Computed values

LaInBi2 (No. 123) by r2SCAN+rVV10 => interband ε2 (0.5 eV) 99, interband ε2 (0.75 eV) 60, interband ε2 (1 eV) 38, interband ε2 (1.25 eV) 20, interband ε2 (1.5 eV) 13, interband ε2 (2 eV) 14